formula & symmetry & method & remark & ΔH_f [eV atom⁻¹] & observed \\
\hline
WV₂B₆ & R-3m, #166 & RPA@r²SCAN & - & -0.5 & - \\
In₅As₄Sb & I-4m2, #119 & LDA & doubtful: it includes the strain energy of another functional's geometry & -0.2 & - \\
Nb₃TaAs₄P₄ & P1, #1 & PBEsol & - & -0.7 & - \\
CuNbVO6 & P1 & PBEsol & - & -2.0 & - \\
InCd₂Ba₂ & Immm, #71 & LDA & doubtful: it includes the strain energy of another functional's geometry & -0.3 & - \\
PbHf₂Sr₃O₉ & P-3m1, #164 & PBEsol & - & -2.8 & - \\
Cs2S & Fm-3m & r²SCAN+D3(BJ) & - & -1.3 & Cs2S (Pnma): formation enthalpy -1.26 eV/atom (298 K) \\
Ti₂Ta₂C₃ & R3m, #160 & r²SCAN & - & -0.8 & - \\
V₃Ti & Fm-3m, #225 & PET-MAD-S 1.6 (machine-learned potential) & - & 0.1 & - \\
PbSn₂Si₅ & P-42m, #111 & SevenNet-0 (machine-learned potential) & - & 0.3 & - \\
WTaSe₂Te₂ & P3m1, #156 & HSE06 & doubtful: it includes the strain energy of another functional's geometry & -0.5 & - \\
Al₂GaInSb₃As & Cm, #8 & optB88-vdW & doubtful: it includes the strain energy of another functional's geometry & 0.0 & - \\
ThRbCsGeS₄ & P2/m, #10 & mBEEF & - & -1.4 & - \\
Cd₂PbRb₂Te₄ & C2/m, #12 & PBEsol & - & -0.6 & - \\
Na2OsZnC6N6 & Fm-3m & HSE06 & - & 0.0 & - \\
Al5P4As & R3m & LDA & - & -0.6 & - \\